Computed values

Q: What does r2SCAN+rVV10 give for ordered TiRu2Sn0.5Ge0.5(1 1 0) surface (I41/amd)?
A: The work function is 4.46 eV.

Task: estimate the DFT (r2SCAN) result for Hf3NiPt2(1 1 1) surface (Cmcm) (non-spin-polarized).
Answer: work function 4.11 eV